Computed values

We ran PBEsol on HSE06 geometries on an Ag-on-Sn substitution (Ag_Sn) in rutile SnO2 [P4_2/mnm, tetragonal] (charge 0, spin 1/2, about C2h symmetry, nucleus: Sn with 6 O at 2.06 to 2.07 Å, 5.73 Å from the atom with the most spin, mean of 4 alike) (remark: the isotropic part lacks core polarization) and found that its isotropic ¹¹⁹Sn hyperfine coupling constant A_iso is 8.26 MHz and its A_dip(¹¹⁹Sn) (A∥ = A_iso + 2A_dip) is -0.12 MHz.